Calculations on C18H15NO6 [P-1] with r²SCAN+rVV10 yield an effective electron mass at 9° to the a direction of 2.5 m₀ and a me* at 11° from the (010) plane normal of 13 m₀.

Calculations on Cs1 Mo2 Na3 O20 U4 [P-1] with r2SCAN yield a VB1–VB2 splitting of 0.19 eV.

Calculations on MoRh3Ga2 [P4/mmm] with r2SCAN yield a hyperbolic bandwidth of 0.00 eV and an average interband contribution to Im(ε) in the 800–2500 nm range of 35.

With r2SCAN, we obtain for Ga2 Sr3 Zn3 [Cmcm] a n(Zn 3d) per atom summed over filled states of 10, a centroid of the occupied Zn 3d PDOS (EF = 0) of -7.27 eV, a n(Ga 4s) per atom summed over filled states of 1.7, a centroid of the occupied Ga 4s PDOS (EF = 0) of -5.97 eV, a n(Ga 4p) per atom summed over filled states of 3.4 and a centroid of the occupied Ga 4p PDOS (EF = 0) of -1.71 eV.

Calculations on As2 Fr1 Nb1 O8 [C2/m] with r²SCAN shifted to the HSE06 gap yield a direct absorption edge (α = 1 μm⁻¹) of 4.45 eV, a calculated onset energy in excess of the band gap Eg of 0.22 eV, a direct absorption edge (α = 10 μm⁻¹) of 5.01 eV, an α_direct at λ = 589 nm of 0.00 per μm and a theoretical maximum power conversion efficiency of a 0.5 μm thick solar cell from direct absorption of 0.0 %.

With r2SCAN, we obtain for Rb2Pb4O7 [P-1] a formation enthalpy of -1.27 eV per atom.

Calculations on usovite-type Ba2CaCoFe2F14 with r²SCAN+U yield an electric field gradient Vzz at Fe of -2.82 ×10²¹ V/m² and a Fe quadrupolar asymmetry parameter ηQ of 0.76.

With r²SCAN+U, we obtain for Cu1 Mg30 Ni1 O32 [P4/mmm] a total magnetic moment per atom of 0.02 Bohr magnetons per atom.

Calculations on Ag1 Cu1 In2 Se4 [I-4] with GW (G₀W₀@HSE06) yield a renormalisation factor Z at the valence-band maximum of 0.74 and a Z factor at the conduction band edge of 0.78.

With r²SCAN+rVV10, we obtain for (NH4)2Zn(H2P2O7)2·2H2O [P-1] a dE_g/dP of 82.0 meV/GPa, a calculated V(dE_g/dV) of -1.84 eV, a calculated volume deformation potential of the minimum direct band gap of -1.73 eV and a modulus of hydrostatic compression of 22.5 GPa.

With r2SCAN, we obtain for FeSbAs [P21/c] a total magnetic moment per atom of 0.00 Bohr magnetons per atom.

With r2SCAN, we obtain for EuRh3Ge7 [R-3c] a free-carrier plasma frequency of 1.99 eV, a r.m.s. Fermi speed of 2.37 ×10⁵ m/s, a product of resistivity and mean free path of 37.8 ×10⁻¹⁶ Ω m², a ħω_p,min of 1.60 eV, a plasma frequency along the direction where it is highest of 2.15 eV and a resistivity–mean free path product along the best axis of 31.4 ×10⁻¹⁶ Ω m².

With r2SCAN, we obtain for Al1 Ca3 Mg1 [Pm-3m] a R at λ = 450 nm of 50 %, a R at λ = 550 nm of 45 %, a R at λ = 633 nm of 57 % and a R at λ = 650 nm of 61 %.

Calculations on Ag1 Al4 Ge3 La2 [P-4m2] with r2SCAN yield an interband ε2 at 0.5 eV of 113, an interband ε2 at 0.75 eV of 64, an interband ε2 at 1 eV of 48, an interband ε2 at 1.25 eV of 34, an interband ε2 at 1.5 eV of 30 and an interband ε2 at 2 eV of 21.

With r²SCAN shifted to the HSE06 gap, we obtain for Cs2 F4 O1 Te1 [Cmcm] a direct absorption edge (α = 1 μm⁻¹) of 6.69 eV, a calculated onset energy in excess of the band gap Eg of 0.03 eV, a direct absorption edge (α = 10 μm⁻¹) of 6.75 eV, an α_direct at λ = 589 nm of 0.00 per μm and a theoretical maximum power conversion efficiency of a 0.5 μm thick solar cell from direct absorption of 0.0 %.

Calculations on C14H18BrNOS [P2_1] with r²SCAN+rVV10 yield an average atomic basin volume of carbon from Bader analysis of 10.1 Å³, an average atomic basin volume of hydrogen from Bader analysis of 6.5 Å³, an average atomic basin volume of oxygen from Bader analysis of 16.5 Å³, an average atomic basin volume of nitrogen from Bader analysis of 13.8 Å³, an average atomic basin volume of sulfur from Bader analysis of 26.2 Å³ and an average atomic basin volume of bromine from Bader analysis of 37.3 Å³.